DFT results

Compound & Space group & Case & Theory & Theoretical electronic band gap [eV] \\
\hline
BiNa₂Cs & Fm3̄m & - & HSE06 & 0.5 \\
AgPt₂ & P2₁/m & - & HISS+SOC & 0.0 \\
Cd₃ZnBa₄O₄S₄ & Cm & - & GW (G0W0 from PBEsol) & 3.0 \\
BaPdP & P-6m2 & (11-20) surface, 6.2 Å film & HSE06 & 0.0 \\
NiPt₅GeSi₂ & I4̄m2 & - & HISS & 0.0 \\
SnPd₂Ti₂ & R3̄m & (0001) surface plane, film 4.7 angstroms in thickness & HSE06 & 0.0 \\
Co5GeSi4 & P4/m & - & r²SCAN & 0.0 \\
AsSe₂ & C2 & - & HSE03 & 1.7 \\